According to MGGAC, an orthorhombic V2Pt(001) slab (Fmmm) (slab thickness = 5.9 Å) (remark: doubtful) has a work function of 5.02 eV.
According to PBEsol, a tetragonal Hf5NbRh4(110) slab (P4/mmm) (slab thickness = 9.3 Å) has a work function of 4.10 eV.
At the HSE06 level, a triclinic Ta3W2Mo2(010) slab (P-1) (slab thickness = 11.9 Å) (remark: doubtful: a label or description may not fit the structure that was computed) shows a work function of 4.41 eV.
At the HSE06 level, a tetragonal GeP(110) slab (I4mm) (slab thickness = 12.5 Å) (remark: doubtful) shows a work function of 4.50 eV.
According to r2SCAN, an orthorhombic Au2SnBi(001) slab (Pmmn) (slab thickness = 7.8 Å) has a work function of 4.36 eV.
At the HISS level, an orthorhombic LaPdSn2(100) slab (Cmcm) (slab thickness = 11.2 Å) shows a work function of 3.83 eV.
According to r2SCAN, a film, in (001) orientation, of Y6Ru5Ag (thickness ≈ 7 Å, indexed as {110} in the underlying cubic cell, Rh substituted for the outermost Ru) has a work function of 3.51 eV.
At the HSE06 level, a rhombohedral Sc4Ir2Rh(0001) slab (R-3m) (slab thickness = 21.9 Å) shows a work function of 2.87 eV.
At the HSE06 level, a monoclinic Ca2Pt2GaSn3(010) slab (Cm) (slab thickness = 6.6 Å) shows a work function of 3.95 eV.
At the r2SCAN level, a cubic ZrAuZn2(110) slab (Fm-3m) (slab thickness = 4.5 Å) shows a work function of 4.05 eV.
According to r2SCAN, an orthorhombic SrZnGa2(110) slab (Cmcm) (slab thickness = 8.5 Å) has a work function of 2.21 eV.
At the EV93 level, a hexagonal ScNb2B6(10-10) slab (P6/mmm) (slab thickness = 18.6 Å) shows a work function of 4.42 eV.